Calculations on the band of the Si-P stretch of PH2 bonded to Si (mixed with the motion of the slab's own bonds; one mode per cell) at the reacting site after the step PH3(g) → PH2* + H* (at the two atoms of one dimer (bare Si and bare Si)) on clean (001) surface of Si₀.₂₅Ge₀.₇₅, 2×1-reconstructed (2.5 nm² supercell) with DFT-PBEsol (remark: the product may have lower forms) yield a mean length of the stretching bonds of 2.272 Å.

With PBEsol ΔSCF on r2SCAN+rVV10 geometries, we obtain for a C atom (in C5H7O2; bonded to O and 2 C, and to Rh of the surface; one of 2 alike) of the adsorbed product of the step Cu(acac)2 → Cu(acac)* + acac* on bare (111)-oriented rhodium surface (coverage = 1.01/nm2) (remark: not checked against measurements; the product may have lower forms) a core-level C 1s binding-energy shift (relative to C bonded to 4 H in gaseous CH4, after adding the adsorbate-free surface's work function) of -0.40 eV.